Computed values

Calculations on Ba6Te5S (space group C2/m) with r2SCAN+rVV10 yield a bulk elastic modulus of 34 GPa. Calculations on LiPt2 (space group Fd-3m) with r²SCAN yield a plasma energy of 5.75 eV, an rms electron group velocity at E_F of 7.88 ×10⁵ m/s and a ρ_0 × λ of 12.5 ×10⁻¹⁶ Ω m².